DFT results

monoclinic Br5 Li2 Mn1 (No. 8), cadmium-for-manganese substitution, 1/4 substitution | r²SCAN+rVV10 | substitution energy: 1.7 eV
InNbO4 (C2/m), Pb substituting for In, 1 in 6 | MACE-MPA-0 (machine-learned potential) | substitution energy: 2.0 eV
tetragonal B2 Ni1 Ru2 (No. 127), aluminum-for-nickel substitution, 1/8 substitution | r²SCAN+rVV10 | substitution energy: -0.3 eV
tetragonal Ni2 Np1 Si2 (No. 139), aluminum-for-silicon substitution, 1/16 substitution | LDA (remark: doubtful: it includes the strain energy of another functional's geometry) | substitution energy: 1.2 eV
tetragonal ordered SrPd2Ge1.5Si0.5 (No. 115), gold-for-palladium substitution (site 3 of 3), 1/16 substitution | r²SCAN+SOC (remark: doubtful: it includes the strain energy of another functional's geometry) | substitution energy: 0.4 eV
CaTa4O11 (P6322), Hf substituting for Ta (site 2 of 2), 1 in 8 | r²SCAN+D3(BJ) | substitution energy: 1.1 eV
rhombohedral Al1 La3 N1 (No. 166), arsenic-for-nitrogen substitution, 1/7 substitution | r²SCAN (remark: doubtful) | substitution energy: 2.1 eV
stannite Cu2HgSnSe4 (No. 121), manganese-for-copper substitution, 1/8 substitution | r²SCAN | substitution energy: -0.6 eV
wolframite-type NiMoO4 (No. 13), lutetium-for-molybdenum substitution, 1/8 substitution | r²SCAN+rVV10 (remark: not the ground state) | substitution energy: 0.6 eV
monoclinic Cu11 In9 (No. 10), lead-for-indium substitution (site 1 of 5), 1/18 substitution | MACE-MPA-0 (machine-learned potential) | substitution energy: 0.7 eV
hexagonal ordered ScSe0.5S0.5 (No. 194), bromine-for-selenium substitution, 1/8 substitution | MS-B86bl (remark: doubtful: it includes the strain energy of another functional's geometry) | substitution energy: 1.6 eV
NiAs-type TiSe (P63/mmc), Sb substituting for Ti, 1 in 18 | GGA-PBEsol | substitution energy: 4.3 eV
monoclinic As3 Ga6 N1 P2 (No. 6), sulfur-for-nitrogen substitution, 1/4 substitution | MS0 (remark: doubtful: it includes the strain energy of another functional's geometry) | substitution energy: -1.9 eV
monoclinic Al8 Cu1 Pt3 (No. 12), gold-for-platinum substitution (site 2 of 2), 1/9 substitution | PET-MAD-S 1.6 (machine-learned potential) | substitution energy: 1.4 eV
cubic Al1 Cu1 Hf1 Ir1 (No. 216), vanadium-for-hafnium substitution, 1/8 substitution | r²SCAN+SOC | substitution energy: 0.8 eV
monoclinic Al2 As3 Ga4 P3 (No. 6), tin-for-aluminum substitution (next to 2 As and 2 P), 1/4 substitution | PET-OMat-S+D3(BJ) (machine-learned potential) | substitution energy: 1.3 eV